Task: estimate the r²SCAN result for radium strontium fluoride (Ra₂SrF₆) [Immm].
Answer: electron effective mass m_e* along the a direction 0.45 m0, effective electron mass in the c direction 0.46 m0 and electron effective mass along [010] 0.48 m0